Simulation summary

rhombohedral Ba2NiRhZn6 (space group R-3m, #166); r2SCAN; electrons per atom (filled shells, Ba 5p) 6.0; band centre from the Fermi level (filled shells, Ba 5p) -14.04 eV; electrons per atom (filled shells, Ni 3d) 9.1; band centre from the Fermi level (filled shells, Ni 3d) -1.93 eV; electrons per atom (filled shells, Rh 4d) 8.9; band centre from the Fermi level (filled shells, Rh 4d) -2.49 eV
hexagonal PuIr3B2 (space group P6/mmm, #191); r2SCAN; electrons per atom (filled shells, B 2p) 2.5; band centre from the Fermi level (filled shells, B 2p) -5.56 eV
triclinic C11H9BrCl2O2 (space group P-1, #2); r²SCAN+rVV10; electrons per atom (filled shells, Br 4p) 5.1; band centre from the valence band top (filled shells, Br 4p) -1.63 eV; electrons per atom (filled shells, Cl 3p) 5.1; band centre from the valence band top (filled shells, Cl 3p) -3.08 eV
monoclinic EuO(OH) (space group P2_1/m, #11); r2SCAN; electrons per atom (filled shells, H 1s) 0.3; band centre from the valence band top (filled shells, H 1s) -6.32 eV
ScHf2Co (space group Cmcm); r2SCAN; electrons per atom (filled shells, Sc 3d) 1.8; band centre from the Fermi level (filled shells, Sc 3d) -1.39 eV; electrons per atom (filled shells, Hf 5d) 3.2; band centre from the Fermi level (filled shells, Hf 5d) -1.84 eV; electrons per atom (filled shells, Co 3d) 7.9; band centre from the Fermi level (filled shells, Co 3d) -1.98 eV
tetragonal Cr4Al3 (space group I4/mmm, #139); r2SCAN; electrons per atom (filled shells, Cr 3d) 5.2; band centre from the Fermi level (filled shells, Cr 3d) -2.37 eV; electrons per atom (filled shells, Al 3p) 2.3; band centre from the Fermi level (filled shells, Al 3p) -3.91 eV
orthorhombic Sc2AlGe2 (space group Immm, #71); r2SCAN; electrons per atom (filled shells, Sc 3d) 1.9; band centre from the Fermi level (filled shells, Sc 3d) -1.65 eV; electrons per atom (filled shells, Al 3p) 2.3; band centre from the Fermi level (filled shells, Al 3p) -3.84 eV; electrons per atom (filled shells, Ge 4s) 1.3; band centre from the Fermi level (filled shells, Ge 4s) -8.98 eV
orthorhombic ScHf2Sb (space group Cmcm, #63); r2SCAN; electrons per atom (filled shells, Sb 5p) 3.9; band centre from the Fermi level (filled shells, Sb 5p) -3.43 eV
hexagonal GdUH2I4 (space group P-6m2, #187); r²SCAN+rVV10; electrons per atom (filled shells, H 1s) 1.1; band centre from the valence band top (filled shells, H 1s) -4.46 eV; electrons per atom (filled shells, I 5p) 5.1; band centre from the valence band top (filled shells, I 5p) -3.90 eV
cubic NiGa4 (space group Im-3m, #229); r2SCAN; electrons per atom (filled shells, Ni 3d) 8.8; band centre from the Fermi level (filled shells, Ni 3d) -2.82 eV; electrons per atom (filled shells, Ga 4s) 1.1; band centre from the Fermi level (filled shells, Ga 4s) -6.58 eV; electrons per atom (filled shells, Ga 4p) 2.0; band centre from the Fermi level (filled shells, Ga 4p) -3.89 eV
orthorhombic Ag2NiF5 (space group Pbam, #55); r²SCAN+U; electrons per atom (filled shells, Ag 4d) 9.6; band centre from the Fermi level (filled shells, Ag 4d) -1.63 eV; electrons per atom (filled shells, Ni 3d) 8.1; band centre from the Fermi level (filled shells, Ni 3d) -2.22 eV; electrons per atom (filled shells, F 2p) 5.7; band centre from the Fermi level (filled shells, F 2p) -3.63 eV
triclinic C9H19Cl2N3O5Pt (space group P-1, #2); r²SCAN+rVV10; electrons per atom (filled shells, N 2p) 3.8; band centre from the valence band top (filled shells, N 2p) -5.72 eV; electrons per atom (filled shells, H 1s) 0.6; band centre from the valence band top (filled shells, H 1s) -5.29 eV; electrons per atom (filled shells, Pt 5d) 7.9; band centre from the valence band top (filled shells, Pt 5d) -3.34 eV
tetragonal Ag2MgSnSe4 (space group I-4, #82); r²SCAN+rVV10; electrons per atom (filled shells, Ag 4d) 9.9; band centre from the valence band top (filled shells, Ag 4d) -3.13 eV; electrons per atom (filled shells, Sn 5s) 1.3; band centre from the valence band top (filled shells, Sn 5s) -8.28 eV; electrons per atom (filled shells, Sn 5p) 2.0; electrons per atom (filled shells, Se 4p) 4.9
Mg14MnAl (space group Amm2); r2SCAN; electrons per atom (filled shells, Mn 3d) 5.6; band centre from the Fermi level (filled shells, Mn 3d) -3.47 eV; electrons per atom (filled shells, Al 3p) 3.5; band centre from the Fermi level (filled shells, Al 3p) -2.66 eV
Y2Zn3Ga (space group Pmm2); r2SCAN; electrons per atom (filled shells, Y 4d) 2.5; band centre from the Fermi level (filled shells, Y 4d) -1.99 eV; electrons per atom (filled shells, Zn 3d) 9.9; band centre from the Fermi level (filled shells, Zn 3d) -7.32 eV; electrons per atom (filled shells, Ga 4s) 1.3; band centre from the Fermi level (filled shells, Ga 4s) -6.58 eV
orthorhombic MgTaPt2 (space group Pmm2, #25); r2SCAN; electrons per atom (filled shells, Ta 5d) 4.0; band centre from the Fermi level (filled shells, Ta 5d) -2.95 eV; electrons per atom (filled shells, Pt 5d) 9.0; band centre from the Fermi level (filled shells, Pt 5d) -3.87 eV
monoclinic BaZrMoN4 (space group P2_1/m, #11); r2SCAN; electrons per atom (filled shells, Ba 5p) 6.0; band centre from the valence band top (filled shells, Ba 5p) -11.90 eV; electrons per atom (filled shells, Zr 4d) 2.0; band centre from the valence band top (filled shells, Zr 4d) -2.83 eV; electrons per atom (filled shells, Mo 4d) 3.9; band centre from the valence band top (filled shells, Mo 4d) -3.74 eV
monoclinic PbAlBrCl4 (space group C2/m, #12); r²SCAN+rVV10; electrons per atom (filled shells, Pb 6s) 2.0; band centre from the valence band top (filled shells, Pb 6s) -5.96 eV; electrons per atom (filled shells, Pb 6p) 1.3; electrons per atom (filled shells, Al 3p) 1.4; electrons per atom (filled shells, Br 4p) 5.4; band centre from the valence band top (filled shells, Br 4p) -0.78 eV
ScTi2Cu6 (space group R-3m); r2SCAN; electrons per atom (filled shells, Sc 3d) 2.1; band centre from the Fermi level (filled shells, Sc 3d) -2.12 eV; electrons per atom (filled shells, Ti 3d) 3.0; band centre from the Fermi level (filled shells, Ti 3d) -1.64 eV; electrons per atom (filled shells, Cu 3d) 9.7; band centre from the Fermi level (filled shells, Cu 3d) -3.21 eV
Ba6Ag5Ge (space group Immm); r2SCAN; electrons per atom (filled shells, Ba 5p) 6.0; band centre from the Fermi level (filled shells, Ba 5p) -14.30 eV; electrons per atom (filled shells, Ag 4d) 9.9; band centre from the Fermi level (filled shells, Ag 4d) -4.87 eV; electrons per atom (filled shells, Ge 4s) 1.8; band centre from the Fermi level (filled shells, Ge 4s) -7.45 eV
monoclinic Ca2Bi10O17 (space group Cm, #8); r²SCAN+rVV10; electrons per atom (filled shells, Bi 6s) 1.7; band centre from the valence band top (filled shells, Bi 6s) -8.60 eV; electrons per atom (filled shells, Bi 6p) 1.5; band centre from the valence band top (filled shells, Bi 6p) -3.66 eV; electrons per atom (filled shells, O 2p) 5.0; band centre from the valence band top (filled shells, O 2p) -2.60 eV
trigonal MgZrCl6 (space group P-31c, #163); r²SCAN+rVV10; electrons per atom (filled shells, Zr 4d) 2.4; electrons per atom (filled shells, Cl 3p) 5.5; band centre from the valence band top (filled shells, Cl 3p) -1.38 eV
monoclinic FrTlO (space group C2/m, #12); r²SCAN+rVV10; electrons per atom (filled shells, Tl 6s) 1.6; band centre from the valence band top (filled shells, Tl 6s) -4.27 eV; electrons per atom (filled shells, Tl 6p) 1.1; band centre from the valence band top (filled shells, Tl 6p) -2.06 eV; electrons per atom (filled shells, O 2p) 5.0; band centre from the valence band top (filled shells, O 2p) -1.73 eV
Sc4Ag3Ga (space group P4/mmm); r2SCAN; electrons per atom (filled shells, Sc 3d) 1.9; band centre from the Fermi level (filled shells, Sc 3d) -1.83 eV; electrons per atom (filled shells, Ag 4d) 9.7; band centre from the Fermi level (filled shells, Ag 4d) -5.39 eV; electrons per atom (filled shells, Ga 4s) 1.3; band centre from the Fermi level (filled shells, Ga 4s) -6.60 eV